DFT results

With Ziman's formula (on r²SCAN's electron-phonon coupling, with PBEsol's spin-orbit correction), we obtain for Y3Sb2Te (space group #164) a rise of the phonon-limited resistivity with temperature at 300 K in r2SCAN, with any correction for spin-orbit coupling of 0.353 % per K.
Calculations on La4O4Se2S (space group Amm2) with DFT-r2SCAN yield a density of 5.90 g/cm³, an energy above competing phases of 2 meV/atom and a cohesive energy of 6.32 eV/atom.